DFT results

At the DFT-PBEsol level, perovskite cadmium titanate (Pnma) shows a structural energy difference relative to the R-3 form of 26.67 meV atom⁻¹.
According to DFT-PBEsol, Ba2BiTaO6 (C2/m) has a structural energy difference relative to the R-3 form of -0.61 meV atom⁻¹.